{"compound": "CH2C(N)NH2* → CH2C(N)NH* + H* on Ni/Si-terminated NiSi(111)", "method": "optB88-vdW//rev-vdW-DF2", "remark": "not checked against measurements", "reaction energy relative to isolated adsorbed species, without coadsorbate interactions [eV]": -0.41}
{"compound": "P21/c monoclinic phase of Hf0.5Zr0.5O2 with Ti dopants occupying 9.38% of cation sites", "system": "stress-free, Zr15Hf14Ti3O64 SQS supercell, one configuration", "method": "r2SCAN+rVV10", "ECN(Ti)": 5.7, "average first-shell bond length of Ti [Å]": 2.007, "ECN(Hf)": 6.8, "average first-shell bond length of Hf [Å]": 2.126, "ECN(Zr)": 6.7, "average first-shell bond length of Zr [Å]": 2.135}
{"compound": "TiN(111), with a full layer of O in the places of the next N, after adsorbing 9.7 F per nm²", "system": "lateral cell area of 0.93 nm²", "method": "rev-vdW-DF2//r2SCAN+rVV10", "remark": "a rebuilt layer, which a real surface needn't reach", "work function [eV]": 6.64, "Φ(modified) − Φ(unmodified) [eV]": 0.83}
{"compound": "antipolar o-HfO2 (Pbca) with 6.25% Al cation substitution compensated by 1.56% vacancies on the O sublattice", "system": "polar-phase (001) in-plane lattice, ε_∥ = -2%, this phase in its lowest-energy epitaxial orientation, single quasirandom Hf30Al2O63 supercell", "method": "HSE06 on r2SCAN+rVV10 geometries", "remark": "not checked against measurements", "calculated electronic band gap (counting any defect levels) [eV]": 5.29}
{"compound": "Al(CH3CH(CH2)CH3)(Me-amd) adsorbed on Al/Ir-terminated IrAl(110)", "system": "Me-amd: N,N'-dimethylacetamidinate", "method": "r2SCAN+rVV10//rev-vdW-DF2", "remark": "the same calculation in rev-vdW-DF2 missed its lab check", "formation energy taking Al(s), CH4(g), NH3(g) and H2(g) as the reference states [eV]": 4.08}
{"compound": "reaction Ru(EtCp)2* → Ru(EtCp)* + (EtCp)* on Al-terminated RuAl(100)", "method": "optB88-vdW//rev-vdW-DF2", "remark": "this method puts whole depositions too far uphill", "reaction energy relative to isolated adsorbed species, without coadsorbate interactions [eV]": -1.94}
{"compound": "conversion of adsorbed MoO(NH2) to adsorbed Mo(NH)(OH) on Mo/N-terminated β-Mo2N(001)", "method": "r2SCAN+rVV10//rev-vdW-DF2", "remark": "this method puts whole depositions too far uphill", "reaction energy relative to isolated adsorbed species, without coadsorbate interactions [eV]": 0.63}
{"compound": "free pair of neutral phosphorus and bromine atoms", "system": "lowest-energy electronic solution found, classical scattering integral over the repulsive part of the pair potential, energy as E_CM", "method": "scalar-relativistic MP2", "remark": "not checked against measurements", "momentum-transport cross section for collisions at 100 eV [Å²]": 3.76, "momentum-transport cross section for collisions at 300 eV [Å²]": 2.15, "momentum-transport cross section for collisions at 1000 eV [Å²]": 1.05}